DFT results

Compound	Symmetry	Method	Remark	Formation energy [eV per atom]
trigonal RbAlSbH	No. 156	DFT-r2SCAN	-	-0.47
monoclinic W₆AlGa₂C₃	No. 8	r2SCAN+SOC	-	0.09
NbCo5	P-62m	DFT-HSE06	doubtful: the cell isn't fully relaxed	0.08
tetragonal K₄TeSe	No. 123	RPA@r2SCAN	-	-1.25
cubic PtPdSi	No. 216	DFT (LDA)	-	-0.70
TiP4	C2/m	PET-OMat-S (machine-learned potential)	-	-0.37
orthorhombic HfV₂Si₆	No. 21	r2SCAN+SOC	-	-0.41
PbGe2Si3N8	R-3m	DFT-r2SCAN	doubtful: two programs disagree under PBEsol	-0.23
tetragonal BaMgO₂	No. 129	DFT-PBEsol	-	-2.65
cubic YCo₂Sn	No. 225	DFT-r2SCAN	-	-0.19
hexagonal NaGaSi	No. 194	DFT-PBEsol	-	-0.06
orthorhombic Pt₂Pd₂In	No. 71	rev-vdW-DF2	doubtful: it includes the strain energy of another functional's geometry	-0.21
rhombohedral NbMo₃S₈	No. 160	r2SCAN+D3(BJ)	-	-1.12
Be2CdHgSe4	I-4	MACE-MPA-0+D3(BJ) (machine-learned potential)	-	-0.56
triclinic CsAlC₂S₅O	No. 1	PBEsol+D3(BJ)	-	-0.69
tetragonal LaCuZnAl₂	No. 119	PET-MAD-S 1.6 (machine-learned potential)	-	-0.43
MoV2C2	R-3m	TPSS	-	-0.34
trigonal In₃Sn₂	No. 164	DFT (LDA)	-	0.03
monoclinic BaSrPtI	No. 11	WC	doubtful: it includes the strain energy of another functional's geometry	-1.18
trigonal WMoSi₄C₆	No. 156	DFT-HSE06	-	0.14
orthorhombic Sc₃SeO₂	No. 71	DFT-r2SCAN	-	-2.41
rhombohedral CsFeF₆	No. 166	DFT (LDA)	-	-2.34
trigonal Ga₂Al₄P₃N₃	No. 156	DFT-r2SCAN	-	-0.69
Ge5C3	R3m	PET-OMAD-S (machine-learned potential)	-	0.48
rhombohedral ScAsS₃	No. 161	r2SCAN+D3(BJ)-ATM	doubtful: it includes the strain energy of another functional's geometry	-1.18
rhombohedral NaVCl₆	No. 148	PET-OMAD-S (machine-learned potential)	-	-1.19
tetragonal CdAg₂TiS₄	No. 82	r2SCAN+D3(BJ)-ATM	-	-0.83
orthorhombic MnPtNi₄	No. 65	DFT-r2SCAN	-	-0.22
hexagonal AlAgZn	No. 187	LAK	-	0.20
tetragonal CsRbMg₂Bi₂	No. 99	DFT-r2SCAN	-	-0.62
hexagonal V₄InSnC₂	No. 187	PET-MAD-S 1.6 (machine-learned potential)	-	-0.44
tetragonal NiAu₂In	No. 123	DFT-HSE06	doubtful: it includes the strain energy of another functional's geometry	-0.09